NH2* on (CH3)3CN-precovered Mo(110), 2.9 (CH3)3CN nm⁻², supercell area of 1.75 nm² by RPBE//rev-vdW-DF2 (remark: the same calculation in rev-vdW-DF2 missed its lab check on clean surfaces; the clean surface's cell may differ in width) → coverage-induced change in adsorption energy from the clean surface (positive if weaker) 0.34 eV
O adatom on Cp-covered Ru(0001) (1.3 Cp nm⁻²), supercell area of 1.59 nm² by optB88-vdW//rev-vdW-DF2 (remark: the same calculation in rev-vdW-DF2 missed its lab check on clean surfaces; the clean surface's cell may differ in width) → coverage-induced change in adsorption energy from the clean surface (positive if weaker) 0.01 eV
O adatom on Cp-covered Rh(111) (1.3 Cp nm⁻²), supercell area of 1.57 nm² by r²SCAN+rVV10//rev-vdW-DF2 (remark: the same calculation in rev-vdW-DF2 missed its lab check on clean surfaces; the slab's lower magnetic state isn't used; the clean surface's cell may differ in width) → coverage-induced change in adsorption energy from the clean surface (positive if weaker) 0.01 eV